Simulation summary

La₂N₄SrTh (#42) was studied in r²SCAN shifted to the HSE06 gap, where its calculated E_onset − Eg equals 0.30 eV, its direct absorption onset at α = 10 μm⁻¹ equals 2.38 eV, its α_dir(589 nm) equals 5.1 per μm and its theoretical maximum power conversion efficiency of a 0.5 μm thick solar cell from direct absorption equals 22.3 %.